| formula | space group | functional | result |
|---|---|---|---|
| Cs3Tl2NpCl9 | No. 164 | r2SCAN+U | mean Bader basin volume (Cs) 44.7 Å³; mean Bader basin volume (Tl) 30.7 Å³; mean Bader basin volume (Np) 18.2 Å³; mean Bader basin volume (Cl) 37.8 Å³ |
| SrLaIn6 | P4/mmm | DFT-r2SCAN | interband ε2 (0.5 eV) 52; interband ε2 (0.75 eV) 62; interband ε2 (1 eV) 54; interband ε2 (1.25 eV) 47; interband ε2 (1.5 eV) 35; interband ε2 (2 eV) 17 |
| SrNiBi3 | Pmn21 | r2SCAN+rVV10 | permittivity at 633 nm (ε1) -4.8; permittivity at 633 nm (ε2) 21 |
| Y2Ir4Ga3Sn | P-4m2 | DFT-r2SCAN | mean Bader charge (Y) 1.87 e; mean Bader charge (Ir) -1.41 e; mean Bader charge (Ga) 0.42 e; mean Bader charge (Sn) 0.64 e |
| NH4FeBP2O8(OH) | No. 14 | DFT-HSE06 | computed least direct gap 4.17 eV |
| La2O2ICl | No. 99 | r2SCAN shifted to the HSE06 gap | refractive index at 589 nm (across c) 2.09; refractive index at 589 nm (along c) 2.04 |
| LiBaSF | No. 129 | r2SCAN shifted to the HSE06 gap | onset of direct absorption at 1 per μm 4.72 eV; computed onset above band gap 0.10 eV; onset of direct absorption at 10 per μm 5.47 eV; direct absorption at 589 nm 0.00 per μm; efficiency of an ideal solar cell 0.5 μm thick by direct absorption 0.0 % |
| MgTe (magnesium telluride) | No. 136 | r2SCAN+rVV10 | electron mass (in the ab plane) 0.22 m_e; electron mass (along c) 0.20 m_e |
| La3AuC | No. 12 | DFT-r2SCAN | formation energy -0.46 eV/atom |
| LaIr2Si | I41/amd | DFT-r2SCAN | nearest neighbours (Ir–Si) 2.39 Å; nearest neighbours (La–Ir) 3.09 Å |
| Ba2AgZn2 | No. 12 | DFT-r2SCAN | plasma frequency 2.61 eV; rms Fermi velocity 3.22 ×10⁵ m/s; resistivity times mean free path 25.3 ×10⁻¹⁶ Ω m²; lowest plasma frequency 2.14 eV; highest plasma frequency 2.92 eV; resistivity times mean free path along best axis 21.7 ×10⁻¹⁶ Ω m² |
| SrMgZnAl2 | No. 44 | DFT-r2SCAN | wavelength (dip in reflectance) 470 nm; reflectance (dip in reflectance) 53 % |
| BaAs | Immm | DFT-HSE06 | computed least direct gap 1.19 eV; computed band gap with spin-orbit coupling 0.74 eV |
| K3ZnB5O10 | No. 14 | DFT-r2SCAN | nearest neighbours (B–O) 1.33 Å; nearest neighbours (Zn–O) 1.96 Å; nearest neighbours (K–O) 2.56 Å |
| LuCuS2 | No. 156 | GW (G₀W₀@r2SCAN) | quasiparticle weight at valence top 0.72; quasiparticle weight at conduction bottom 0.78 |
| NaFe2O3 | P21/m | r2SCAN+U shifted to the HSE06 gap | refractive index at 589 nm (nearly perpendicular to the ab plane) 2.15; refractive index at 589 nm (at 4° from a) 2.34; refractive index at 589 nm (along b) 2.37 |
| Rh2Sn3S3 | No. 148 | DFT-HSE06 | computed least direct gap 1.08 eV; computed band gap with spin-orbit coupling 1.01 eV; computed least direct gap with spin-orbit coupling 1.09 eV |
| ordered ZrBr1.5Cl1.5 | No. 189 | r2SCAN+rVV10 | field gradient Vzz (Zr) -13.1 ×10²¹ V/m²; field gradient's asymmetry (Zr) 0.00; quadrupole coupling size (Zr) 55.9 MHz; highest NQR line (Zr) 16.8 MHz; field gradient Vzz (Br) -11.0 ×10²¹ V/m²; field gradient's asymmetry (Br) 0.53 |
| Sc4GeCAs | No. 107 | DFT-r2SCAN | electrons per atom (filled shells, Sc 3d) 1.8; band centre from the Fermi level (filled shells, Sc 3d) -2.80 eV; electrons per atom (filled shells, Ge 4s) 1.5; band centre from the Fermi level (filled shells, Ge 4s) -8.80 eV; electrons per atom (filled shells, Ge 4p) 3.5; band centre from the Fermi level (filled shells, Ge 4p) -2.44 eV |
| La2YNi2 | No. 65 | DFT-r2SCAN | shear modulus 14.3 GPa; Young's modulus 39.3 GPa; Poisson ratio 0.38; density 6.43 g/cm³; hydrostatic bulk modulus 53.4 GPa; universal anisotropy index 0.71 |
| Ba4Bi3NiO12 | No. 229 | r2SCAN+U | field gradient Vzz (Ba) -5.17 ×10²¹ V/m²; field gradient's asymmetry (Ba) 0.00; quadrupole coupling size (Ba) 29.5 MHz; highest NQR line (Ba) 14.7 MHz; field gradient Vzz (Bi) -23.0 ×10²¹ V/m²; field gradient's asymmetry (Bi) 0.00 |
| Cs2LiMoCl6 | No. 166 | r2SCAN+U+rVV10 | nearest neighbours (Mo–Cl) 2.47 Å; nearest neighbours (Li–Cl) 2.54 Å; nearest neighbours (Cs–Cl) 3.60 Å |
| Tb4ZrAl15 | R-3m | DFT-r2SCAN | unscreened plasma energy of free electrons 3.81 eV; least unscreened plasma energy over polarisations 3.54 eV; lowest plasmon 15.30 eV; sunlight absorbed by an opaque piece 39 %; daylight through a 10 nm film 16 %; width of hyperbolic range 0.00 eV |
| Ag2Au9Ga | No. 123 | DFT-r2SCAN | mean interband ε2 from 800 to 2500 nm 27 |